Simulation summary

Task: estimate the r²SCAN+rVV10 result for BiPd2ZrS6 (space group Pm).
Answer: volume per atom 21.8 Å³/atom

Task: estimate the DFT-r2SCAN result for LaAu3Zn5 (space group P4/nmm).
Answer: volume per atom 18.1 Å³/atom